Computed values

* gold dialuminide in No. 225, Rh dissolved, chemical potentials bounded by the elemental phases or spontaneous vacancy formation, competing compounds not considered: RPBE on r2SCAN geometries (remark: the same calculation in r2SCAN missed its lab check) equilibrium Ea for Al-vacancy-assisted diffusion from the ground-state site, Au-rich 2.79 eV, Al-rich equilibrium activation enthalpy of diffusion via V_Al, with its most stable site as the zero of energy 5.30 eV
* isolated Re adatom on Cl-covered Si(111) (Cl bound 1:1 to the top-layer Si atoms): transition-state theory on r2SCAN+rVV10 (remark: this method missed its lab check on barriers; it has partly or wholly broken a bond of the surface; assumes that the spin changes freely along the path) Γ_hop per path in the easiest direction at 25 °C 0.014 s⁻¹, Γ_hop per path in the easiest direction at 100 °C 11 s⁻¹, Γ_hop per path in the easiest direction at 250 °C 23000 s⁻¹, Γ_hop per path in the easiest direction at 400 °C 1.6e+06 s⁻¹
* Hf_Ta in a-TaB2, mean across local environments, one per site: PBEsol on r2SCAN geometries (remark: not checked against measurements; a learned potential made the glass; sites were chosen for an easy hop of the host's atom) binding energy to a neighboring Ta vacancy (positive = attractive) 0.14 eV, barrier to jump into a neighbouring Ta vacancy 1.89 eV, difference in vacancy-mediated diffusion activation energy from Ta self-diffusion, taken as barrier difference less vacancy binding energy -0.21 eV
* amorphous Ga-Zn oxide (Ga:Zn = 2:1), O atom (bonded to 2 Ga and 1 Zn; 3.80 Å from the defect) at an O vacancy with two H 3.4 and 5.8 Å away (charge +2; as one H on metal and a hydroxyl; the missing O was bonded to 2 Ga and 1 Zn; the metals nearest to the vacant site are Ga at 1.7 Å, Ga at 2.0 Å, Zn at 2.2 Å, Ga at 3.3 Å and Zn at 3.4 Å): r2SCAN (remark: not checked against measurements; a learned potential made the glass; includes a lasting rearrangement of the glass; without the cell's charged background, about 0.2 eV higher per unit of positive charge; with the core hole its sign may differ) initial-state O 1s core-level shift (CLS) from the mean O binding energy in the defect-free film -0.10 eV, initial-state O 1s core-level binding energy shift relative to the same atom in the defect-free structure 0.10 eV
* amorphous Si2N2O with 1.7 NH2, 3.4 OH and 3.4 NH per nm², etch step (*O)SiF3 + HF(g) → *OH + SiF4(g) (HF breaking the last Si-O back bond, with a neighbouring group of the surface as the proton's relay; once the site has reacted with 2 HF; the site also has a dative bond to *NH2), at the Si that starts bonded to F at 1.64, F at 1.64, F at 1.67, N at 1.74 and O at 1.77 Å, whose 1.77 Å bond breaks, 1.18 nm² cell: rev-vdW-DF2//r2SCAN+rVV10 (remark: not checked against measurements; one patch of a glass that a learned potential made; one site of one small amorphous model; the reference surface relaxed to a lower form; the surface is metastable, as it has a lower form) adsorption energy E_ads before reaction (negative = exothermic) -0.79 eV, reaction energy ΔE at the most favourable site found (isolated reactants to isolated products) -0.45 eV
* fluorinated m-HfO2(-111) at a coverage of 18.3 F atoms nm⁻², surface Hf atom (bonded to 3 O and 4 F, and to N of the adsorbate; 2.2 Å below the adsorbate-free surface's top heavy atom) beside intact adsorbed N2H4, areal coverage of 0.76 per square nanometer: r2SCAN on r2SCAN+rVV10 geometries (remark: the surface is metastable, as it has a lower form; a bond of the surface opens) Bader charge on Hf in the ground state 2.70 e, QTAIM charge of Hf in the presence of the core hole, including the hole's charge 2.86 e
* zirconium(IV) carbide in No. 225, vacancy-mediated migration of Mg, Zr-site species + V_Zr pair, chemical-potential range cut off by elemental precipitation or spontaneous vacancies, stability against other compounds not imposed: RPBE on r2SCAN geometries (remark: the same calculation in r2SCAN missed its lab check; a lower path may be missing; diffusion in real samples may be far faster) Zr-rich activation energy for diffusion via equilibrium vacancies 10.05 eV, C-rich activation energy for diffusion via equilibrium vacancies 9.17 eV
* zinc monoxide (ZnO), technetium replacing zinc, M_tot = 2 μ_B at q = +3, M_tot = 1 μ_B at q = +2: HISS (remark: the spin is unsure; such values missed their lab check) full width at half maximum of the emission band at 0 K for electron capture at charge +3 0.50 eV, luminescence band width at 0 K for capture of a hole by the defect with charge +2 0.47 eV
* bare Rh(111), Cl atom (bonded to Si, and to Rh of the surface; one of 2 alike) of intact adsorbed SiMe2Cl2, coverage 1.01 per nm²: r2SCAN ΔSCF on r2SCAN+rVV10 geometries (remark: not checked against measurements; at best metastable, as a reacted form is lower) core-level Cl 2p3/2 binding-energy shift (relative to Cl bonded to Si in gaseous SiMe2Cl2, after adding the adsorbate-free surface's work function) -0.52 eV, initial-state part of the Cl 2p3/2 shift (relative to Cl bonded to Si in gaseous SiMe2Cl2, after adding the adsorbate-free surface's work function) 1.95 eV, final-state (screening) part of the Cl 2p3/2 shift (relative to Cl bonded to Si in gaseous SiMe2Cl2, after adding the adsorbate-free surface's work function) -2.47 eV
* N solute at the Σ = 27 (115)[1-10] symmetrical tilt boundary in face-centred cubic Cu, interstitial solute, N/A = 3.01 nm⁻²: LAK + Landauer transport (remark: the same calculation in r2SCAN missed its lab check on pure metals' clean boundaries; may depend on the cell's size; may not be converged) increase in resistance-area product over the clean boundary 0.261 fΩ m², specific resistance 0.385 fΩ m², mean reflection coefficient for electrons 30.2 %, G/A (Landauer) 0.7855 ×10¹⁵ S/m²
* elemental ruthenium in No. 194, sheared along [-1-123] on (11-22), cell otherwise free to relax: r2SCAN minimum eigenvalue of the acoustic tensor at 7% shear strain 153.6 GPa
* reactant complex (RC) for the abstraction Nb(CH3)3Cl2(g) + SiCl3(g) → Nb(CH3)3Cl(g) + SiCl4(g), multiplicity = 2: ωB97X-D3(BJ) Nb-Cl bond length (bond that breaks during the reaction) 2.34 Å, Nb–Cl Mayer BO (bond cleaved in the reaction) 1.06, Si-Cl internuclear distance for the bond formed in going from reactants to products 3.23 Å, Mayer bond order of the new Si–Cl bond made by the reaction 0.08